Computed values

crystal; space group; case; functional; result
tetragonal Ba2Fe3O6(O2); I-42m; (100) slab; r2SCAN; γ_surf 0.73 J/m^2
Sr3Cu2O4; Pmmn; no spin; r2SCAN; atomic volume 15.1 Å³ per atom